DFT results

| formula | space group | theory | result |
|---|---|---|---|
| MgHgSn2As4 | I-4 | r2SCAN+rVV10 | average volume per atom 28 Å³ per atom |
| Sc4Co3Cu | P4/mmm | r2SCAN meta-GGA | unscreened Drude plasma energy 4.42 eV; lowest bare plasma energy over all polarisations 4.01 eV; lowest plasmon energy ħω_pl 13.96 eV; opaque-surface solar absorptance α_sol 48 %; visible light transmittance of a 10 nm film 30 %; bandwidth of hyperbolic dispersion 0.00 eV |